1. NiCuTe (space group F-43m), neutral Ni interstitial, 24-atom cell: r²SCAN density of states N(E) averaged over approximately EF ± 0.4 eV 0.521 states/eV per atom
2. AlB2-type ZrB2 (space group P6/mmm): AM05 density of states N(E) averaged over approximately EF ± 0.4 eV 0.104 states/eV per atom